Calculated properties

r²SCAN predicts that LuHCl (R3̄m) (at the r2SCAN equilibrium geometry) (remark: without dispersion, so weakly bound layers or chains may lie too far apart) has an a-axis ρ₀λ figure of merit in the constant-mean-free-path approximation of 55.0 ×10⁻¹⁶ Ω m², a ρ₀λ product along c (constant mean free path approximation) of 1290 ×10⁻¹⁶ Ω m² and a product of bulk resistivity and electron mean free path ρ0λ (constant λ, conductivity averaged over directions) of 80.8 ×10⁻¹⁶ Ω m².
r²SCAN+rVV10 gives trisilylamine adsorbed on Si0.5Ge0.5(100), with OH on each dimer's Si and H on its Ge, on alternate sides of the row (adsorbed as the whole molecule, 0.82 per square nanometre) (remark: not checked against measurements; one random arrangement of the alloy) an adsorption energy E_ads (negative = exothermic) of -0.62 eV.
ωB97M-V//ωB97X-D3(BJ) gives gaseous TaH2F (name: fluorodihydridotantalum) an E(cation, optimized) − E(cation, neutral geometry) of -0.37 eV.
r²SCAN gives oxygen vacancy (V_O) in the vicinity of the Al₂O₃/GaN(0001) interface (1.7 Å into amorphous Al₂O₃ from interface 2 (N face, (0001̄), of GaN), site bonded to 3 Al, EF at the GaN VBM, relative to O₂ molecules) (remark: one site in one model; not checked against measurements) a ΔHf (q = +1) of 4.99 eV.
PBEsol (partly with r²SCAN force constants) + T-matrix and Boltzmann transport gives Si on Al's site in wurtzite AlN (P63mc) (charge +1, no free-carrier scattering, averaged over directions) (remark: the same calculation in r2SCAN missed its lab check on dopants that give free carriers; the defect's scattering is probably a little low) a concentration of defects at which the phonon thermal conductivity at 300 K falls by 10% of 8.5e+19 cm^-3.
rev-vdW-DF2 predicts that CH3C(CH)NC adsorbed on Co/Si-terminated CoSi(100) has a net charge of the adsorbed species by Bader analysis of -1.04 e, an adsorption-induced work function shift Δφ for a surface area of 1.17 nm² per adsorbate of -0.25 eV and a highest harmonic wavenumber of the adsorbate of 3040 cm-1.
PBE0-D3(BJ)//ωB97X-D3(BJ) gives dissociative ionization of gas-phase NbBr₄ by electron impact to give NbBr₃⁺ + Br + 2e⁻ (remark: not checked against measurements) an Eth (thermochemical, 0 K) of 11.27 eV.
r²SCAN+SOC predicts that InPd₅P (P4/mmm) (at the r2SCAN equilibrium geometry) has a G/A (ballistic) across (001) of 0.298 ×10¹⁵ S/m², a G/A (ballistic) across (100) of 0.217 ×10¹⁵ S/m², a G/A (ballistic) across (110) of 0.228 ×10¹⁵ S/m², a G/A (ballistic) across (101) of 0.240 ×10¹⁵ S/m² and a G/A (ballistic) across (111) of 0.237 ×10¹⁵ S/m².
transition-state theory on optB88-vdW//r²SCAN+rVV10 gives the reaction C4H9S* + NH3 → BuSH + NH2* at a full inhibitor layer of butanethiol (bound by BuSH → C4H9S* + ½ H2; 6.1 per nm²) on bare copper(111) (supercell area 1.48 nm², p_gas = 10 Pa) (remark: r2SCAN+rVV10 missed its lab check on layers' densities and losses; a higher saddle may lie on the way; other bonds change too) a log10 of the site-normalised net rate (s⁻¹) at 150 °C, parallel reactions not considered of -20.9, a log10 of the site-normalised net rate (s⁻¹) at 250 °C, parallel reactions not considered of -15.7, a log10 of the site-normalised net rate (s⁻¹) at 350 °C, parallel reactions not considered of -12.3 and a log10 of the site-normalised net rate (s⁻¹) at 450 °C, parallel reactions not considered of -9.9.
TASK on r²SCAN geometries predicts that the (111) coherent twin boundary in silicon (Fd3̄m) (stretched by 3% perpendicular to the plane, with the work term for that constant stress included, periodic images 36 Å apart) (remark: not checked against measurements; a shift away from the gap comes only from the repetition) has a calculated decrease in band gap of -0.039 eV, a valence band edge shift with respect to the perfect crystal of 0.024 eV and a conduction band minimum relative to that of the pristine bulk of 0.063 eV.
detailed balance with unit sticking on RPBE//rev-vdW-DF2 predicts that NH₃ adsorbed on the Al-terminated RuAl(100) surface (remark: the same calculation in rev-vdW-DF2 missed its lab check on binding energies) has a log10(k_des/s⁻¹) at 200 °C of 10.2, a log10(k_des/s⁻¹) at 300 °C of 11.0 and a log10(k_des/s⁻¹) at 400 °C of 11.5.
ωB97M-V//ωB97X-D3(BJ) predicts that the gas-phase dissociation Zr(NH2)2⁻ → Zr(NH2) + NH2⁻ (remark: not checked against measurements; a ground state's spin is unsure) has a dissociation energy at 0 K of 4.06 eV.
B2GP-PLYP-D3(BJ)//ωB97X-D3(BJ) gives the gas-phase dissociative electron attachment e⁻ + V(O)Me2 → VMe2⁻ + O (remark: not checked against measurements) an Eth (thermochemical, 0 K) of 6.34 eV.
LAK with a full core hole on r²SCAN geometries gives an O atom (neighbours Ga at 1.89 Å (which has 4 O), In at 2.10 Å (5 O), In at 2.11 Å (6 O)) in amorphous InGaZnO4 of low density (5.53 g/cm³) (defect-free, quenched sample 2, 1 eV broadening, energy scale calibrated to ZnO's measured peak) (remark: not checked against measurements; a learned potential made the glass) an O K-edge XAS peak cross-section (1st of 4 peaks) of 0.90 Mb, a peak absorption cross section at the oxygen K edge (2nd peak out of 4) of 0.87 Mb, an O K-edge XANES intensity at the top of peak 3 of 4 (as a cross section) of 0.71 Mb and an O K-edge NEXAFS peak height (absolute cross section, 4th of 4 peaks) of 0.36 Mb.
HSE06 on r²SCAN+rVV10 geometries predicts that an antiparallel bilayer of HfSe2 in AbC AcB stacking (under a vertical pressure of 4 GPa, sites lettered from the bottom, anions in capitals) (remark: not checked against measurements) has a calculated band-gap energy of 1.22 eV.
DD-r²SCAN predicts that the Oᵢ–Hᵢ center in hexagonal lanthana (P3̄m1) (ground-state structure at each charge state q) (remark: the same atoms are lower as another defect; the pair may not be bound; not checked against measurements) has a double donor level (+2/+1) above Ev of 0.83 eV, a pressure coefficient of the (+2/+1) charge transition level with respect to the valence band edge of -18 meV/GPa and a linear pressure coefficient of E_CBM − ε(+2/+1) of 21 meV/GPa.
LAK on r²SCAN geometries gives an In atom (neighbours O at 2.06, 2.10, 2.12, 2.21 and 2.27 Å; nearest metal Zn at 3.09 Å; 4.78 Å from the defect) at an O vacancy (charge +1; the missing O was bonded to 1 In and 3 Zn; nearest metals In at 1.9 Å, Zn at 2.2 Å, Zn at 2.5 Å, Zn at 2.5 Å and In at 3.3 Å) in amorphous In-Zn oxide (In:Zn = 1:3) (remark: a learned potential made the glass; it may ionize in a larger cell; this form is never the stable one in HSE06) an atomic s spin population ρs in the PAW sphere of 0.006 electrons, an on-site p spin magnetisation within the PAW radius of 0.001 electrons and an atomic d spin population ρd within the PAW radius of 0.000 electrons.
ωB97M-V/SMD//B3LYP-D4 with no outer waters gives [Ru(C₆H₅N₃)(H₂O)₅]³⁺(aq) (octahedral, doublet, ligand bound by 1 ring N, protonated at ring N; ligand, in any protonation state: benzotriazole) a Ru IAO atomic charge of 1.40 e, an intrinsic atomic orbital charge on the benzotriazole ligand of 0.38 e, an average intrinsic atomic orbital (IAO) charge per coordinated water molecule of 0.24 e, a highest IAO charge on any H atom of 0.458 e and a spin population on Ru of 0.92.
DLPNO-CCSD(T)/CBS//B3LYP-D4 plus ωB97M-V/SMD solvation predicts that the aqueous reaction H3PO4 + Si(OH)3(OSiF(OH)2) → SiF(OH)2(OP(O)(OH)2) + Si(OH)4 (undissociated molecules at 1 mol/L in pure water, no explicit solvent) (remark: checked against only a few measurements) has a free-energy change ΔG from reactants to products at 25 °C of 15.6 kJ/mol.
GGA-PBEsol gives non-polar orthorhombic (Pbcn) HfO₂ where V fills 12.5% and charge-compensating vacancies fill 3.12% of the cation sites (σ = 0, single SQS configuration, Hf₂₇V₄O₆₄) (remark: not checked against measurements) a total energy relative to the ferroelectric orthorhombic phase (Pca21) of 14.9 meV per formula unit.
HSE predicts that V_O + Cl near the interface of a-SiO₂ on a-InGaZnO₄ (distance from interface 1 into the amorphous InGaZnO₄: 1.3 Å) (remark: one site in one model; a lower structure may be missing; not checked against measurements) has a binding energy of Cl relative to a free Cl atom (positive if bound), Fermi level at the VBM of amorphous InGaZnO₄ of 0.47 eV, an Eb(Cl) at EF = midgap of a-InGaZnO₄ (vs. free Cl atom, Eb > 0 means bound) of 1.78 eV and a Cl binding energy with EF at the conduction band edge of a-InGaZnO₄ (free-atom reference, positive = bound) of 3.09 eV.
r²SCAN + T-matrix and Boltzmann transport gives Sb_As in cubic indium(III) arsenide (F4̄3m) (charge state q = 0) (remark: this method missed its lab check; the host's gap nearly or wholly closes in this functional) a lattice thermal conductivity at 300 K for a defect concentration of 1 × 10¹⁷ cm⁻³ of 24.2 W/mK, a κ_lat(300 K) at a defect concentration of 1×10¹⁸ cm⁻³ of 24.1 W/mK, a lattice thermal conductivity at 300 K for a defect concentration of 1 × 10¹⁹ cm⁻³ of 23.4 W/mK, a κL at 300 K with 1 × 10²⁰ defects/cm³ of 19.5 W/mK and a phonon thermal conductivity at 300 K and a defect density of 1 × 10²¹ cm⁻³ of 11.9 W/mK.
rev-vdW-DF2//r²SCAN+rVV10 gives the etch step *Rh + *Br → RhBr(g) (the Rh is an adatom, and takes Br from the terrace) on (111) surface of rhodium carrying 1.0 Br per nm² on the terrace (0.99 nm² supercell) (remark: not checked against measurements; its electronic state is in doubt; r2SCAN+rVV10's magnetism here may be an artefact) an energy of reaction to the adsorbed products, desorption energy not included of -0.03 eV.
rev-vdW-DF2//r²SCAN+rVV10 predicts that H2O adsorbed on a full inhibitor layer of butylphosphonic acid (bound by BuPO3H2 → PC4H10O3* + ½ H2; 5.9 per nm²) on bare molybdenum(110) (surface cell area 1.54 nm²) (remark: r2SCAN+rVV10 missed its lab check on layers' densities and losses; includes a rearrangement of the surface) has an E_ads of the molecule (negative = bound) of -0.10 eV.
r²SCAN predicts that an O atom (bonded to 2 In, 1 Ga and 1 Zn; 3.44 Å from the defect) at interstitial H (charge +1; as a hydroxyl; nearest metals In at 2.6 Å, In at 2.7 Å, Zn at 2.9 Å, In at 3.2 Å and In at 3.3 Å) in amorphous 4:2:3 indium-gallium-zinc oxide (remark: such values missed their lab check; a learned potential made the glass; the sign means little, as η is near 1) has an electric quadrupole coupling constant C_Q of the O-17 nucleus of -1.94 MHz and an asymmetry parameter η of the electric field gradient tensor of 0.94.
PBEsol + Landauer transport predicts that the (213̄1) twin grain boundary in hcp ruthenium (remark: the same calculation in r2SCAN missed its lab check) has a Sharvin-corrected specific resistance of 0.767 fΩ m², a ⟨R⟩, average electron reflection probability of 53.6 % and a Landauer conductance per unit cross-sectional area of 0.6991 ×10¹⁵ S/m².
r²SCAN-D4//ωB97X-D3(BJ) gives the gas-phase oxidative addition RhCp(CO) + CH4 → RhH(CH3)Cp(CO) (remark: the same calculation in ωB97M-V missed its lab check on transition metals' reaction enthalpies) a ΔHr(T = 298 K) of -90.1 kJ/mol.
HSE06 + Boltzmann transport with a constant relaxation time predicts that Sn₃Zr₅P (P6₃/mcm) (at the r2SCAN equilibrium geometry) (remark: the same calculation in r2SCAN missed its lab check on Hall coefficients for a constant mean free path; a component's sign depends on the scattering that is assumed) has a low-field Hall coefficient R0 for H ∥ a at T = 295 K of 6.14 ×10⁻¹⁰ m³/C, a low-field ordinary Hall coefficient RH at 295 K for B ∥ c of -3.84 ×10⁻¹⁰ m³/C and a 295 K ordinary Hall coeff. (low field, avg. over directions, − for electrons, + for holes) of 2.81 ×10⁻¹⁰ m³/C.
ωB97M-V/C-PCM//B3LYP-D4 predicts that Si–C bond cleavage in the SiC or SiCO cluster model Si(CH₂SiH₃)₂(OH)-CH₂SiH₃ by HF₂⁻ in aqueous solution (3 further explicit waters, etchant at 1 mol/L, an alternative to the lowest path found, dissociative path) (remark: this method missed its lab check; rough, as a constrained structure stands in for a saddle) has a ΔG‡(25 °C, largest rise from reactants or any earlier minimum) of 180.4 kJ/mol.
r²SCAN predicts that the Σ17 (410)[001] symmetric tilt grain boundary in rock-salt ZrN (remark: not checked against measurements) has an ideal work of separation referenced to relaxed pristine surfaces of 1.68 J/m2 and a bulk W_sep on the GB planes of 3.93 J/m2.
transition-state theory on rev-vdW-DF2//r²SCAN+rVV10 gives the reaction O-H* + MoCl5 → O-MoCl4* + HCl (first ligand exchange) on α-cristobalite SiO₂(101) with 4.9 Q3 silanols (single Si-OH) per nm² (1.63 nm² supercell) (remark: r2SCAN+rVV10 missed its lab check on barriers) a base-10 logarithm of the rate constant (s⁻¹) at 300 °C, with the adsorbed state as the initial state of 7.7 and a base-10 logarithm of the rate constant (s⁻¹) at 400 °C, with the adsorbed state as the initial state of 8.3.
rev-vdW-DF2 gives surface-bound CHNH on (101̄1)-oriented hexagonal MoSi₂ with silicon termination an intra-adsorbate N–H bond length of 1.02 Å.